crystal	case	functional	remark	¹¹⁵In NQCC (C_Q) [MHz]	EFG asymmetry parameter η
melt-quenched amorphous InGaZnO4 (quench rate 3 K/ps)	In atom (bonded to 4 O; to 5 O without the defect; 2.42 Å from the defect) at an O vacancy (charge 0; the missing O was bonded to 1 In, 1 Ga and 2 Zn; nearest metals Zn at 1.7 Å, Ga at 1.8 Å, Zn at 2.3 Å, In at 2.4 Å and Zn at 2.9 Å)	DFT (r2SCAN)	such values missed their lab check, which had only other elements; a learned potential made the glass; the sign means little, as η is near 1	212	0.97